First-principles data

Ge(111), with one H on each top Ge atom, after replacing 0.8 H per nm² by F, 1.25 nm² cell by r²SCAN+rVV10 (remark: from a provisional projection) → ICOHP_avg,before of retained Ge–Ge back bonds for surface Ge that ends up bonded to 1 added F -5.29 eV, ICOHP_avg,after of retained Ge–Ge back bonds for surface Ge coordinated by 1 added F -5.39 eV